r2SCAN run on cubic Y6Mg23Ge in Fm-3m, cubic finished: V/N = 24.4 A^3/atom